crystal, symmetry, system, theory, remark, result
TiSi2, Fddd, "C54 structure, axes b < a < c, in compression along [100], other stresses relaxed", r²SCAN, -, (V − V0)/V0 at 0.8% strain in compression -0.7 %; (V − V0)/V0 at 2% strain in compression -1.8 %; (V − V0)/V0 at 4% strain in compression -3.6 %; (V − V0)/V0 at 6% strain in compression -5.3 %; (V − V0)/V0 at 8% strain in compression -7.1 %; (V − V0)/V0 at 10% strain in compression -8.6 %
GaAs, F-43m, "ordered alloy with tellurium at a site fraction x = 1/8 on the arsenic sublattice, neutral Ga8As7Te cell of symmetry F-43m, in tension along [111], other stresses relaxed", r²SCAN, -, volume strain εV in tension at ε = 15% 9.9 %; volume strain εV in tension at ε = 16.2% 11.0 %; volume strain εV in tension at ε = 17.5% 12.3 %
Cu, Fm-3m, "ordered alloy with lithium at a site fraction x = 1/16 on the copper sublattice, neutral Cu15Li cell of symmetry Im-3m, in tension along [110], other stresses relaxed", r²SCAN, -, volume strain εV in tension at ε = 1% 0.3 %; volume strain εV in tension at ε = 2.5% 0.7 %; volume strain εV in tension at ε = 5% 1.3 %; volume strain εV in tension at ε = 6.2% 1.4 %; volume strain εV in tension at ε = 7.5% 1.5 %; volume strain εV in tension at ε = 8.1% 1.6 %
W, Im-3m, "ordered alloy with tin at a site fraction x = 1/16 on the tungsten sublattice, neutral W15Sn cell of symmetry Pm-3m, in tension along [100], other stresses relaxed", r²SCAN, -, volume strain εV in tension at ε = 1% 0.4 %; volume strain εV in tension at ε = 2.5% 1.0 %; volume strain εV in tension at ε = 5% 2.0 %; volume strain εV in tension at ε = 7.5% 2.8 %; volume strain εV in tension at ε = 10% 3.4 %; volume strain εV in tension at ε = 12.5% 3.8 %
MgF2, P42/mnm, "rutile-type structure, in tension along [110], other stresses relaxed", r²SCAN, past the first instability in r2SCAN, volume strain εV in tension at ε = 10% 7.7 %; volume strain εV in tension at ε = 12.5% 9.9 %; volume strain εV in tension at ε = 15% 12.2 %; volume strain εV in tension at ε = 17.5% 14.6 %
Ru2Al3, I4/mmm, "Os2Al3-type structure, in shear on (001) along [010], other stresses relaxed", r²SCAN, -, volumetric strain at a shear strain of 1.4% 0.0 %; volumetric strain at a shear strain of 3.5% 0.1 %; volumetric strain at a shear strain of 7% 0.4 %; volumetric strain at a shear strain of 10.5% 0.9 %; volumetric strain at a shear strain of 14% 1.6 %; volumetric strain at a shear strain of 17.5% 2.5 %
CoAl, Pm-3m, "in shear on (123) along [11-1], other stresses relaxed", r²SCAN, "run without spin, though a magnetic state lies lower at the highest stress", volumetric strain at a shear strain of 21% 2.5 %; volumetric strain at a shear strain of 24.5% 3.2 %; volumetric strain at a shear strain of 26.2% 3.6 %; volumetric strain at a shear strain of 28% 3.9 %
ZrN, Fm-3m, "in shear on (111) along [1-10], other stresses relaxed", r²SCAN, -, volumetric strain at a shear strain of 21% 3.2 %; volumetric strain at a shear strain of 24.5% 4.5 %; volumetric strain at a shear strain of 28% 5.9 %; volumetric strain at a shear strain of 31.5% 7.7 %